DFT results

Zn5Pt3Sr2 in Ibam by r2SCAN meta-GGA => reflectance at 450 nm 52 %, reflectance at 550 nm 63 %, reflectance at 633 nm 64 %, reflectance at 650 nm 64 %
CrAgTl2Br6 in P21/c by r2SCAN+U+rVV10 => VBM-referenced center of mass of the occupied Cr 3d partial DOS -2.41 eV, occupation n_4p per Br atom 5.4, VBM-referenced center of mass of the occupied Br 4p partial DOS -2.04 eV
MnCa2N3 in P-1 by r2SCAN meta-GGA => calculated band gap Eg 0.53 eV
GaSiP3 in Pnma by r2SCAN meta-GGA => N(EF) 0.026 per eV per atom
CdNa2Si2O6 in Pmn21 by r2SCAN meta-GGA => electron effective mass for density of states calculations 0.47 mₑ, Nc at 300 K 8e+18 cm⁻³, energy distance from the lowest conduction band to the next 1.18 eV, mh 5.1 mₑ, hole DOS mass mdh 6.4 mₑ, effective density of states at the valence band edge at 300 K 4.1e+20 cm⁻³
NiTbGe in Pnma by r2SCAN meta-GGA => modulus of rigidity 61.5 GPa, modulus of elasticity 156 GPa, Poisson's ratio σ 0.27, mass density 9.08 g/cc, modulus of hydrostatic compression 110 GPa, universal elastic anisotropy (AU) 0.25
TiGaCs2S4 in Fddd by r2SCAN+rVV10 shifted to the HSE06 gap => calculated E_onset − Eg 0.02 eV, direct-transition absorption onset at α = 10 × 10⁴ cm⁻¹ 2.26 eV, direct optical absorption coefficient α at λ = 589 nm 0.00 per μm, theoretical maximum power conversion efficiency of a 0.5 μm thick solar cell from direct absorption 13.0 %
Li2Cs2GeO4 in P-1 by r2SCAN + SOC => spin-splitting energy ΔE (VB) 0.00 meV, coefficient α of the SOC-induced valence-band spin splitting 0.00 eV Å, spin splitting of the conduction band 0.00 meV, conduction band spin splitting parameter αc 0.00 eV Å